Calculated properties

crystal  case  theory  remark  Bader charge of Mo (at the transition state of migration) [e]  net spin moment (at the transition state of migration) [μB]  distance from Mo to its nearest atom (at the transition state of migration) [Å]  strain energy of the glass (at the transition state of migration) [eV]
an extra Mo atom in amorphous MgAl2O4  charge +3, mean over cells  r²SCAN  a learned potential made the glass  1.75  3  1.92  8.09